Calculated properties

We ran PBEsol on rescaled r2SCAN geometries on Br trapped at a vacancy of Os in OsAl (Pm-3m) (Br next to 8 Al and 6 Os) (remark: not checked against measurements; the small cell strains the interstitial, raising its energy) and found that its binding energy Eb between the vacancy and the Br interstitial (zero-point vibrations omitted, positive if binding is favourable) is 6.01 eV and its vacancy trap binding energy for the bromine interstitial (attraction positive, r2SCAN ZPVE included) is 6.04 eV.
We ran DFT-PBEsol on the band of the antisymmetric Mo-Cl stretch of Cl bonded to Ir and Mo (one mode per cell) at the reacting site after the step MoOCl4 → MoOCl3* + Cl* on bare Ir(111) (1.0 nm² cell) (remark: the product may have lower forms) and found that its average length of the stretching bonds is 2.370 Å.
We ran HSE06 ΔSCF on an O atom (bonded to 2 Al at 1.74 to 1.82 Å and 1 Ga at 1.83 Å; 4.8 Å from the defect's centre; 0.2 Å into the amorphous Al2O3 from the interface) at an O vacancy (charge 0; 0.2 Å into the amorphous InGa3Zn2O8 from the interface) in a stack of amorphous Al2O3 on amorphous InGa3Zn2O8 (remark: atoms' shifts narrowly missed their lab check; one small model of the interface) and found that its O 1s chemical shift relative to the same atom in the absence of the defect is 0.27 eV.
We ran DFT-PBEsol on wurtzite-structure GaN containing 4.17 at.% beryllium and 4.17 at.% germanium relative to total cations (σ = 0, single SQS configuration, Ga44Be2Ge2N48) (remark: not checked against measurements) and found that its a-axis length is 3.166 Å and its lattice parameter c is 5.160 Å.
When an ordered monolayer of the carboxylic acid C12H25NO2 (R-COOH → RCOO* + H*, R = 11-aminoundecyl, H* on a surface anion) on bare monoclinic HfO2(-111) substrate (molecules packed at 4.58 per nm², 2 to a cell) is calculated with r2SCAN+rVV10 on rev-vdW-DF2 geometries (remark: not checked against measurements), the SAM formation energy per molecule vs the unfunctionalized surface and gas-phase precursor (negative if exothermic) is -3.29 eV.
When Ta-site-substituted KTaO3 in the perovskite structure (6 Nb per 8 f.u.) (SG Cm, 1 SQS, stress = 0, pseudocubic a ≤ b ≤ c) is calculated with DFT-PBEsol (remark: the same calculation in PBEsol on the r2SCAN+rVV10 structure missed its lab check; one mode may be slightly unstable), the ε∞ along a is 5.63, the ε∞ along b is 5.63 and the high-frequency relative permittivity parallel to the c axis is 5.50.
We ran rev-vdW-DF2//r2SCAN+rVV10 on the etch step (*O)3Si(OCH3) + H2O(g) → (*O)2Si(OCH3)(OH) + *OH (H2O breaking the Si-O back bond) on α-cristobalite SiO2(101) with 4.9 OCH3 per nm² (1.63 nm² cell) (remark: not checked against measurements) and found that its E_ads = E(surface + reactant) − E(surface) − E(reactant) is -0.39 eV, its E(product) − E(separated reactants) is 0.24 eV and its product energy relative to the separated reactants at the best site found is 0.09 eV.
When a dangling bond on a Ga atom bonded to three N, with Br added, near the interface of SiO2 on the polar orientations of GaN (at a depth of 0.7 Å in GaN, measured from interface 1 between its Ga face (0001) and SiO2) is calculated with HISS (remark: one site in one model; the site was built around H, so may be tight; a lower structure may be missing; the passivant doesn't stay bonded at the defect; the defect moves or rebonds away from this site; not checked against measurements), the binding energy of Br relative to a free Br atom (positive if bound), charge state 0 before and after binding is 3.04 eV, the binding energy of Br relative to a free Br atom (positive if bound), charge state -1 before and after binding is 3.33 eV, the bromine binding energy referenced to the isolated atom (Fermi energy at the center of the GaN bandgap, positive if favorable) is 1.58 eV and the energy cost of removing the bound Br as a free atom with EF at the conduction band edge of GaN is 3.04 eV.